Computed values

With TASK on r2SCAN+rVV10 geometries, we obtain for an MFM capacitor at 0 V (ferroelectric: Pca21 Hf$_{0.5}$Zr$_{0.5}$O$_{2}$ (111), both electrodes: Rh (111)) (6 cation layers thick, ordered alloy, fcc Rh strained to match the film, abrupt interfaces, single domain, polarization relative to cubic fluorite) (remark: the same calculation in r2SCAN+rVV10 missed its lab check; includes any change in the interface's bonding) a change in the interfacial barrier E$_{C}$ − E$_{F}$ on ferroelectric switching (P away from minus toward the electrode) of -0.10 eV.

With LDA on r2SCAN+rVV10 geometries, we obtain for a shorted ferroelectric capacitor of (001)-oriented Hf$_{0.5}$Zr$_{0.5}$O$_{2}$ (space group Pca2_1) with NiO$_{2}$-terminated LaNiO$_{3}$(001) electrodes (8 cation planes thick, ordered alloy, cubic perovskite LaNiO3 strained to fit the film, abrupt single-domain model, polarization counted from cubic fluorite) (remark: the same calculation in r2SCAN+rVV10 missed its lab check; the electrode is strained by up to 6.2%; an electrode reconstructed; a band edge is near the Fermi level in r2SCAN+rVV10, so carriers may spill into the film; includes any change in the interface's bonding) a change in the interfacial barrier E$_{C}$ − E$_{F}$ on ferroelectric switching (P away from minus toward the electrode) of 0.21 eV.

Calculations on an MFM capacitor at 0 V (ferroelectric: Pca21 Hf$_{0.5}$Zr$_{0.5}$O$_{2}$ (001), both electrodes: Ta (001)) (monodomain ferroelectric 8 cation layers thick, bcc Ta strained to be commensurate with it, ordered cation sublattice, sharp interfaces, zero of polarization at cubic fluorite) with RPBE on r2SCAN+rVV10 geometries (remark: the same calculation in r2SCAN+rVV10 missed its lab check; includes any change in the interface's bonding) yield a change in the interfacial barrier E$_{C}$ − E$_{F}$ on ferroelectric switching (P away from minus toward the electrode) of 0.30 eV.

Calculations on a (001)-oriented SrRuO$_{3}$/P4mm-PbTiO$_{3}$/SrRuO$_{3}$ heterostructure with RuO$_{2}$-terminated electrodes under short-circuit boundary conditions (17 cation planes thick, ending in PbO, cubic perovskite SrRuO3 strained to fit the film, abrupt single-domain model, with Ba in place of all the outermost cations at its top interface, at the top electrode) with r2SCAN+rVV10 (remark: this method missed its lab check; carriers spilled into the film in r2SCAN+rVV10, so barriers and fields reflect a pinned band edge, not the interface; sensitive to spin; a band edge is near the Fermi level in r2SCAN+rVV10, so carriers may spill into the film; includes any change in the interface's bonding) yield a change in the interfacial barrier E$_{C}$ − E$_{F}$ on ferroelectric switching (P away from minus toward the electrode) of 1.88 eV, a change in electron Schottky barrier height on polarization reversal, scaled to a thick film (P away from minus toward the electrode) of 3.33 eV and an effective screening length λ$_{eff}$ of 0.161 Å.

With PBEsol with a finer k-mesh on r2SCAN+rVV10 geometries, we obtain for a wurtzite-type Zn$_{0.67}$Mg$_{0.33}$O(0001) capacitor with Ta-terminated TaN(111) electrodes at zero bias (monodomain film with 8 cation planes, chemically ordered with the minority cation in zigzag chains, lattice mismatch taken up by straining the rocksalt TaN) (remark: the same calculation in r2SCAN+rVV10 missed its lab check; an interface reacted; carriers spilled into the film in r2SCAN+rVV10, so barriers and fields reflect a pinned band edge, not the interface; includes any change in the interface's bonding) a change in the interfacial barrier E$_{C}$ − E$_{F}$ on ferroelectric switching (P away from minus toward the electrode) of 0.42 eV.

With r2SCAN+rVV10, we obtain for a short-circuited Al(111)/wurtzite Al$_{0.67}$Sc$_{0.33}$N(0001)/Al(111) capacitor (8 cation planes thick, ordered alloy with zigzag chains of the rarer cation, fcc Al strained to fit the film, abrupt single-domain model, with 1 N removed and 1 O added for each outermost cation at its top interface, at the top electrode) (remark: this method missed its lab check; an electrode reconstructed; carriers spilled into the film in r2SCAN+rVV10, so barriers and fields reflect a pinned band edge, not the interface; includes any change in the interface's bonding) a change in the interfacial barrier E$_{C}$ − E$_{F}$ on ferroelectric switching (P away from minus toward the electrode) of 1.10 eV, a change in electron Schottky barrier height on polarization reversal, scaled to a thick film (P away from minus toward the electrode) of 1.13 eV and an effective screening length λ$_{eff}$ of 0.047 Å.

Calculations on a shorted capacitor of wurtzite GaN (0001) between Cr(110) electrodes (8 cation planes thick, bcc Cr strained to fit the film, single domain) with PBEsol with a finer k-mesh on r2SCAN+rVV10 geometries (remark: the same calculation in r2SCAN+rVV10 missed its lab check; an interface reacted; sensitive to spin; carriers spilled into the film in r2SCAN+rVV10, so barriers and fields reflect a pinned band edge, not the interface; includes any change in the interface's bonding) yield a change in the interfacial barrier E$_{C}$ − E$_{F}$ on ferroelectric switching (P away from minus toward the electrode) of -1.42 eV.

With r2SCAN+rVV10, we obtain for a shorted capacitor of tetragonal (P4mm) PbTiO3 (001) between Ru-ended RuAl(001) electrodes (17 cation planes thick, ending in PbO, CsCl-type RuAl strained to fit the film, abrupt single-domain model) (remark: this method missed its lab check; the electrode is strained by up to 8.0%; includes any change in the interface's bonding) a change in the interfacial barrier E$_{C}$ − E$_{F}$ on ferroelectric switching (P away from minus toward the electrode) of -0.19 eV, a change in electron Schottky barrier height on polarization reversal, scaled to a thick film (P away from minus toward the electrode) of -0.18 eV and an effective screening length λ$_{eff}$ of -0.009 Å.

Calculations on an orthorhombic (Pca2_1) Hf$_{0.5}$Zr$_{0.5}$O$_{2}$(001) ferroelectric capacitor with W(110) electrodes at zero bias (8 cation planes thick, ordered alloy, bcc W strained to fit the film, abrupt single-domain model, polarization counted from cubic fluorite, with La in place of all the outermost cations and 1/2 O removed for each outermost cation at its top interface, at the bottom electrode) with PBEsol with a finer k-mesh on r2SCAN+rVV10 geometries (remark: the same calculation in r2SCAN+rVV10 missed its lab check; includes any change in the interface's bonding) yield a change in the interfacial barrier E$_{C}$ − E$_{F}$ on ferroelectric switching (P away from minus toward the electrode) of -0.36 eV.

Calculations on a short-circuited TaC(111)/HfO$_{2}$(001)/TaC(111) capacitor with a polar Pca2_1 film and C-terminated electrodes (8 cation planes thick, rock-salt TaC strained to fit the film, single domain, polarization counted from cubic fluorite) with PBEsol on r2SCAN+rVV10 geometries (remark: the same calculation in r2SCAN+rVV10 missed its lab check; an electrode reconstructed; an interface reacted; includes any change in the interface's bonding) yield a change in the interfacial barrier E$_{C}$ − E$_{F}$ on ferroelectric switching (P away from minus toward the electrode) of -0.41 eV.

With TASK on r2SCAN+rVV10 geometries, we obtain for a shorted capacitor of wurtzite AlN (0001) between RuO2-ended SrRuO3(001) electrodes (8 cation planes thick, cubic perovskite SrRuO3 strained to fit the film, single domain) (remark: the same calculation in r2SCAN+rVV10 missed its lab check; an electrode reconstructed; an interface reacted; sensitive to spin; includes any change in the interface's bonding) a change in the interfacial barrier E$_{C}$ − E$_{F}$ on ferroelectric switching (P away from minus toward the electrode) of 0.92 eV.

With r2SCAN+rVV10, we obtain for an orthorhombic (Pca2_1) Hf$_{0.5}$Zr$_{0.5}$O$_{2}$(001) ferroelectric capacitor with Mo(110) electrodes at zero bias (8 cation planes thick, ordered alloy, bcc Mo strained to fit the film, abrupt single-domain model, polarization counted from cubic fluorite, with Ti in place of all the outermost cations at its top interface, at the top electrode) (remark: this method missed its lab check; includes any change in the interface's bonding) a change in the interfacial barrier E$_{C}$ − E$_{F}$ on ferroelectric switching (P away from minus toward the electrode) of -0.72 eV, a change in electron Schottky barrier height on polarization reversal, scaled to a thick film (P away from minus toward the electrode) of -0.67 eV and an effective screening length λ$_{eff}$ of -0.054 Å.

Calculations on a shorted ferroelectric capacitor of (001)-oriented Hf$_{0.5}$Zr$_{0.5}$O$_{2}$ (space group Pca2_1) with SrO-terminated SrVO$_{3}$(001) electrodes (8 cation planes thick, ordered alloy, cubic perovskite SrVO3 strained to fit the film, abrupt single-domain model, polarization counted from cubic fluorite) with LDA on r2SCAN+rVV10 geometries (remark: the same calculation in r2SCAN+rVV10 missed its lab check; the electrode is strained by up to 6.8%; sensitive to spin; includes any change in the interface's bonding) yield a change in the interfacial barrier E$_{C}$ − E$_{F}$ on ferroelectric switching (P away from minus toward the electrode) of -0.34 eV.

Calculations on the Pt(001)/P4mm-BaTiO$_{3}$(001)/Pt(001) junction in short circuit (9 cation planes thick, ending in BaO, fcc Pt strained to fit the film, abrupt single-domain model) with RPBE on r2SCAN+rVV10 geometries (remark: the same calculation in r2SCAN+rVV10 missed its lab check; the film is so thin that its interfaces distort its middle; includes any change in the interface's bonding) yield a change in the interfacial barrier E$_{C}$ − E$_{F}$ on ferroelectric switching (P away from minus toward the electrode) of -0.22 eV.

Calculations on a (001)-oriented SrIrO$_{3}$/P4mm-PbZr$_{0.5}$Ti$_{0.5}$O$_{3}$/SrIrO$_{3}$ heterostructure with IrO$_{2}$-terminated electrodes under short-circuit boundary conditions (17 cation planes thick, ending in PbO, ordered alloy, cubic perovskite SrIrO3 strained to fit the film, abrupt single-domain model) with RPBE on r2SCAN+rVV10 geometries (remark: the same calculation in r2SCAN+rVV10 missed its lab check; sensitive to spin; includes any change in the interface's bonding) yield a change in the interfacial barrier E$_{C}$ − E$_{F}$ on ferroelectric switching (P away from minus toward the electrode) of 1.15 eV.

With spin-polarized r2SCAN+rVV10 on geometries relaxed without spin, we obtain for a (001)-oriented SrRuO$_{3}$/P4mm-BaTiO$_{3}$/SrRuO$_{3}$ heterostructure with RuO$_{2}$-terminated electrodes under short-circuit boundary conditions (17 cation planes thick, ending in BaO, cubic perovskite SrRuO3 strained to fit the film, abrupt single-domain model, with Ca in place of all the outermost cations at its top interface, at the top electrode) (remark: the same calculation in r2SCAN+rVV10 missed its lab check; sensitive to spin; a band edge is near the Fermi level in r2SCAN+rVV10, so carriers may spill into the film; includes any change in the interface's bonding) a change in the interfacial barrier E$_{C}$ − E$_{F}$ on ferroelectric switching (P away from minus toward the electrode) of 0.73 eV.

With TASK on r2SCAN+rVV10 geometries, we obtain for the Ir(001)/P4mm-PbTiO$_{3}$(001)/Ir(001) junction in short circuit (17 cation planes thick, ending in TiO2, fcc Ir strained to fit the film, abrupt single-domain model) (remark: the same calculation in r2SCAN+rVV10 missed its lab check; carriers spilled into the film in r2SCAN+rVV10, so barriers and fields reflect a pinned band edge, not the interface; includes any change in the interface's bonding) a change in the interfacial barrier E$_{C}$ − E$_{F}$ on ferroelectric switching (P away from minus toward the electrode) of 1.07 eV.

Calculations on a shorted capacitor of tetragonal (P4mm) PbZr0.5Ti0.5O3 (001) between Ag(001) electrodes (17 cation planes thick, ending in (Zr,Ti)O2, ordered alloy, fcc Ag strained to fit the film, abrupt single-domain model) with RPBE on r2SCAN+rVV10 geometries (remark: the same calculation in r2SCAN+rVV10 missed its lab check; sensitive to the k-mesh; a band edge is near the Fermi level in r2SCAN+rVV10, so carriers may spill into the film; includes any change in the interface's bonding) yield a change in the interfacial barrier E$_{C}$ − E$_{F}$ on ferroelectric switching (P away from minus toward the electrode) of 1.53 eV.

With PBEsol with a finer k-mesh on r2SCAN+rVV10 geometries, we obtain for an MFM capacitor at 0 V (ferroelectric: Pca21 HfO$_{2}$ (111), both electrodes: Ir (111)) (6-cation-layer monodomain film, abrupt interfaces, face-centered cubic iridium strained to match, cubic fluorite as the polarization reference) (remark: the same calculation in r2SCAN+rVV10 missed its lab check; includes any change in the interface's bonding) a change in the interfacial barrier E$_{C}$ − E$_{F}$ on ferroelectric switching (P away from minus toward the electrode) of -0.13 eV.

With RPBE on r2SCAN+rVV10 geometries, we obtain for a shorted metal/GaN/metal structure ((0001)-oriented wurtzite film, Hf(0001) electrodes) (8 cation planes thick, hcp Hf strained to fit the film, single domain) (remark: the same calculation in r2SCAN+rVV10 missed its lab check; an interface reacted; includes any change in the interface's bonding) a change in the interfacial barrier E$_{C}$ − E$_{F}$ on ferroelectric switching (P away from minus toward the electrode) of -1.16 eV.

With RPBE on r2SCAN+rVV10 geometries, we obtain for a shorted capacitor of polar (Pca21) Hf0.5Zr0.5O2 (001) between Cu(001) electrodes (8 cation planes thick, ordered alloy, fcc Cu strained to fit the film, abrupt single-domain model, polarization counted from cubic fluorite) (remark: the same calculation in r2SCAN+rVV10 missed its lab check; includes any change in the interface's bonding) a change in the interfacial barrier E$_{C}$ − E$_{F}$ on ferroelectric switching (P away from minus toward the electrode) of -0.06 eV.

With PBEsol on r2SCAN+rVV10 geometries, we obtain for a wurtzite-type AlN(0001) capacitor with Si-terminated NiSi$_{2}$(111) electrodes at zero bias (8-cation-layer film, CaF2-type NiSi$_{2}$ strained to the film lattice, abrupt monodomain model) (remark: the same calculation in r2SCAN+rVV10 missed its lab check; the electrode is strained by up to 5.8%; an electrode reconstructed; includes any change in the interface's bonding) a change in the interfacial barrier E$_{C}$ − E$_{F}$ on ferroelectric switching (P away from minus toward the electrode) of -0.90 eV.

With PBEsol on r2SCAN+rVV10 geometries, we obtain for a BaTiO$_{3}$(001) thin-film capacitor (polar tetragonal P4mm phase) with Ir-terminated IrAl(001) electrodes at zero bias (short circuit) (16 cation planes thick, ending in TiO2 below and BaO above, CsCl-type IrAl strained to fit the film, abrupt single-domain model, at the bottom electrode) (remark: the same calculation in r2SCAN+rVV10 missed its lab check; the electrode is strained by up to 6.2%; a band edge may be pinned at the Fermi level; carriers spilled into the film in r2SCAN+rVV10, so barriers and fields reflect a pinned band edge, not the interface; includes any change in the interface's bonding) a change in the interfacial barrier E$_{C}$ − E$_{F}$ on ferroelectric switching (P away from minus toward the electrode) of 0.38 eV.

With r2SCAN+rVV10, we obtain for a shorted capacitor of wurtzite Al0.75Sc0.25N (0001) between C-ended TaC(111) electrodes (8 cation planes thick, ordered alloy with zigzag chains of the rarer cation, rock-salt TaC strained to fit the film, abrupt single-domain model) (remark: this method missed its lab check; includes any change in the interface's bonding) a change in the interfacial barrier E$_{C}$ − E$_{F}$ on ferroelectric switching (P away from minus toward the electrode) of -0.76 eV, a change in electron Schottky barrier height on polarization reversal, scaled to a thick film (P away from minus toward the electrode) of -0.73 eV and an effective screening length λ$_{eff}$ of -0.027 Å.